Computed values

rhombohedral CuNb8Hf18C18N9 in R-3m, spin-unpolarized / DFT (r2SCAN) / ρ 11.36 g/cm^3 / cohesive energy (E_coh) 7.66 eV/atom / N(E_F) 0.219 per eV per atom
hexagonal WTa2C3 in P6_3mc / DFT (PBEsol) / ρ 15.00 g/cm^3 / E_compound − E_competing phases 52 meV per atom / N(E_F) 0.14 per eV per atom
trigonal Zn14AgTlS16 in P3m1 / r²SCANh / ρ 4.45 g/cm^3
Co3BeGe2 in Amm2 / DFT (r2SCAN) / ρ 7.11 g/cm^3 / E_compound − E_competing phases 176 meV per atom / cohesive energy (E_coh) 4.26 eV/atom / N(E_F) 0.61 per eV per atom
tetragonal InCd2CuS4 in I-42m / DFT (r2SCAN) / ρ 4.76 g/cm^3 / E_compound − E_competing phases 11 meV per atom / cohesive energy (E_coh) 3.24 eV/atom
cubic Fe3MnN4 in P-43m / DFT (r2SCAN) / ρ 5.32 g/cm^3 / E_compound − E_competing phases 43 meV per atom / cohesive energy (E_coh) 4.76 eV/atom / N(E_F) 0.32 per eV per atom
monoclinic Ag2PO3F in C2/c / DFT (r2SCAN) / ρ 5.54 g/cm^3 / E_compound − E_competing phases 4 meV per atom / cohesive energy (E_coh) 4.23 eV/atom
rhombohedral AlScO3 in R3c / DFT (r2SCAN) / ρ 4.08 g/cm^3 / E_compound − E_competing phases 55 meV per atom / cohesive energy (E_coh) 6.76 eV/atom [measured: AlScO3 (perovskite, Pnma): density 4.28 g/cm³]
rhombohedral WTl6O12 in R-3 / DFT (r2SCAN) / ρ 10.25 g/cm^3 / E_compound − E_competing phases -5 meV per atom / cohesive energy (E_coh) 3.96 eV/atom
tetragonal CuLiO2 in I4_1/amd / r²SCAN+U+rVV10 / ρ 4.75 g/cm^3 / E_compound − E_competing phases 34 meV per atom
TbIrSi in Pnma / DFT (PBEsol) / ρ 11.93 g/cm^3 / N(E_F) 0.42 per eV per atom
rhombohedral Nb2Zr4Sc4KC9F2 in R-3m / DFT (r2SCAN) / ρ 5.33 g/cm^3 / E_compound − E_competing phases 46 meV per atom / cohesive energy (E_coh) 6.80 eV/atom / N(E_F) 0.11 per eV per atom
triclinic Sn12Ir3H in P1, spin-unpolarized / DFT (r2SCAN) / ρ 9.33 g/cm^3 / cohesive energy (E_coh) 4.04 eV/atom / N(E_F) 0.095 per eV per atom
cubic Zn3CdSrSe5 in P2_13 / r²SCAN+rVV10 / ρ 5.31 g/cm^3 / E_compound − E_competing phases 83 meV per atom / cohesive energy (E_coh) 3.22 eV/atom
monoclinic Sn3PbO8 in C2/c / r²SCAN+rVV10 / ρ 7.85 g/cm^3 / E_compound − E_competing phases 13 meV per atom / cohesive energy (E_coh) 4.73 eV/atom
Ta2Sn in P4/nmm / r²SCAN+rVV10 / ρ 13.91 g/cm^3 / cohesive energy (E_coh) 6.72 eV/atom / N(E_F) 0.469 per eV per atom
monoclinic Ti4Sc2N5 in C2/m / DFT (r2SCAN) / ρ 4.83 g/cm^3 / E_compound − E_competing phases 26 meV per atom / cohesive energy (E_coh) 6.50 eV/atom / N(E_F) 0.38 per eV per atom
cubic Pt8Ni13Si2B6 in Fm-3m / DFT (r2SCAN) / ρ 12.60 g/cm^3 / E_compound − E_competing phases 64 meV per atom / cohesive energy (E_coh) 5.56 eV/atom / N(E_F) 0.58 per eV per atom
Si31C in I-43m / DFT (r2SCAN) / ρ 2.36 g/cm^3 / cohesive energy (E_coh) 4.72 eV/atom
CuS in P-3m1 / DFT (r2SCAN) / ρ 4.69 g/cm^3 / E_compound − E_competing phases 45 meV per atom / cohesive energy (E_coh) 3.66 eV/atom / N(E_F) 0.52 per eV per atom [measured: CuS (P63/mmc): cohesive energy 670.2 kJ/mol (298.15 K, atomisation enthalpy at 298 K); CuS (covellite, P63/mmc): density 4.7 g/cm³ (specific gravity)]
cubic TaRaO3 in Pm-3m / r²SCAN+rVV10 / ρ 10.78 g/cm^3 / E_compound − E_competing phases 46 meV per atom / cohesive energy (E_coh) 6.83 eV/atom / N(E_F) 0.24 per eV per atom
rhombohedral Ga5La2Sr in R-3m / r²SCAN+rVV10 / ρ 5.68 g/cm^3 / cohesive energy (E_coh) 3.93 eV/atom / N(E_F) 0.475 per eV per atom
rhombohedral Mg8Si7PoF48 in R-3 / hybrid DFT (HSE06) / ρ 3.19 g/cm^3 / E_compound − E_competing phases 17 meV per atom
Hf5Ti2N8 in C2/m / DFT (r2SCAN) / ρ 10.54 g/cm^3 / E_compound − E_competing phases 10 meV per atom / cohesive energy (E_coh) 7.23 eV/atom / N(E_F) 0.24 per eV per atom